Calculated properties

1. ferroelectric orthorhombic hafnium oxide, (Zr$_{\mathrm{Hf}}$ + Ti$_{\mathrm{Hf}}$) complex, charge +1, spin 1/2, about C1 symmetry, nucleus: Hf with 7 O at 2.03 to 2.26 Å, 2.26 Å from the atom with the most spin: DD-PBE0 on HSE06 geometries (remark: hardly checked against measurements for such a metal; a lower, rearranged state exists; the electron may be partly the host's own; the isotropic part lacks core polarization) isotropic ¹⁷⁷Hf hyperfine coupling a -8.99 MHz, axial ¹⁷⁷Hf hyperfine coupling b (A∥ = a + 2b) 0.31 MHz
2. ordered Hf$_{0.5}$Zr$_{0.5}$O$_{2}$ (space group Pc), (Ti$_{\mathrm{Hf}}$ + La$_{\mathrm{Zr}}$) complex, polar orthorhombic phase, Hf and Zr in alternate (001) planes, charge -2, spin 1/2, about C1 symmetry, nucleus: Hf with 7 O at 2.05 to 2.27 Å, 3.56 Å from the atom with the most spin: HSE06 (remark: hardly checked against measurements for such a metal; the isotropic part lacks core polarization) isotropic ¹⁷⁷Hf hyperfine coupling a 5.55 MHz, axial ¹⁷⁷Hf hyperfine coupling b (A∥ = a + 2b) 0.35 MHz